Computed values

formula	system	theory	remark	result
wurtzite-type CoO(0001) surface with a bridging OH coverage of 5.7 nm⁻² (model of the native oxide of Co)	reaction [C2H3O2]* + MoCl5 → Cl* + [C2H3O2]MoCl4* at a full inhibitor layer of acetic acid (bound by AcOH + OH* → C2H3O2* + H2O; 5.7 per nm²), A = 1.40 nm² per cell	rev-vdW-DF2//r2SCAN+rVV10	not checked against measurements; from a constrained structure, not a true saddle; its electronic state is in doubt; the top may be a constrained point on the way into the layer; this method nearly closes the oxide's gap	apparent barrier (transition state vs. separated reactants) 0.49 eV
bare TiN(100) slab	reaction C4H4N* + H2 → pyrrole + H* at a full inhibitor layer of pyrrole (bound by pyrrole → C4H4N* + ½ H2; 3.9 per nm²), A = 1.78 nm² per cell	r2SCAN+rVV10	this method missed its lab check on layers' densities and losses	reaction energy before product desorption, relative to the separated reactants 0.18 eV; overall energy change of reaction from isolated reactants to isolated products 1.05 eV; energy of desorption of the volatile product 0.88 eV
chlorinated monoclinic HfO2(-111), with 2.3 terminal Cl and 6.9 bridging Cl per nm²	reaction Cl* + RuO4 → RuO4Cl* (bound by one of its O in the place of that Cl), 1.31 nm² cell, gas at 10 Pa	transition-state theory on ωB97M-V//r2SCAN+rVV10	r2SCAN+rVV10 missed its lab check on sticking probabilities; includes the strain of a crowded layer; its electronic state is in doubt; the product can fall back, so it assumes a further step that takes 1 s	common logarithm of the net per-site reaction rate in s⁻¹ at 150 °C, competition from other reactions ignored -22.9; common logarithm of the net per-site reaction rate in s⁻¹ at 250 °C, competition from other reactions ignored -20.9; common logarithm of the net per-site reaction rate in s⁻¹ at 350 °C, competition from other reactions ignored -19.5; common logarithm of the net per-site reaction rate in s⁻¹ at 450 °C, competition from other reactions ignored -18.4
bare Cu(100) surface	tricarbonyl(trimethylenemethane)ruthenium adsorbed on a full inhibitor layer of butanethiol (bound by BuSH → C4H9S* + ½ H2; 5.9 per nm²), A = 1.01 nm² per cell	rev-vdW-DF2//r2SCAN+rVV10	not checked against measurements	molecular adsorption energy, E(surface + molecule) − E(surface) − E(molecule) -0.29 eV
AlN(0001), with NH2 on three in four of the top Al atoms and NH3 on the rest, carrying the product of Mo(C6H6)2 → Mo(C6H6)* + C6H6	reaction Mo(C6H6)* + H2 → Mo(H2)* + C6H6 (with the co-reactant's H-H bond parted), A = 1.00 nm² per cell	rev-vdW-DF2//r2SCAN+rVV10	not checked against measurements; its electronic state is in doubt; the polar slab has an unscreened field; the precursor's own reaction is doubtful	overall energy change of reaction from isolated reactants to isolated products 2.11 eV
disordered RuO2 layer on Ru(0001), with 3.8 OH per nm² (a model of ruthenium's native oxide)	reaction Zr(NMe2)4 → C8H23N4Zr* + H* (by C-H scission; Zr(NMe2)4 = tetrakis(dimethylamido)zirconium), A = 1.57 nm² per cell	r2SCAN+rVV10	not checked against measurements; one patch of a glass that a learned potential made	reaction energy before product desorption, relative to the separated reactants -4.05 eV
Si-H-terminated α-cristobalite SiO2(101) (4.9 groups/nm²)	reaction HfCp(NMe2)3 → Hf(C5H5)(NMe2)2* + NMe2* (opening one of the surface's Si-O bonds; HfCp(NMe2)3 = (cyclopentadienyl)tris(dimethylamido)hafnium), A = 1.63 nm² per cell	rev-vdW-DF2//r2SCAN+rVV10	not checked against measurements	reaction energy before product desorption, relative to the separated reactants 0.19 eV
bare Ru(0001) surface	reaction Hf(OiPr)4 → C12H27HfO4* + H* (by C-H scission; Hf(OiPr)4 = tetraisopropoxohafnium) at a full inhibitor layer of (dimethylamino)trimethylsilane (bound by SiMe3(NMe2) → SiC5H14N* + ½ H2; 1.9 per nm²), 1.57 nm² supercell, gas pressure 10 Pa	transition-state theory on optB88-vdW//r2SCAN+rVV10	not checked against measurements; an unconfirmed saddle; the inhibitors move aside, over an unknown barrier; with estimated vibrations	Arrhenius Ea of the reaction from the adsorbed state at 250 °C 0.68 eV; log10 of the rate constant from the adsorbed state in s⁻¹ at 250 °C 4.8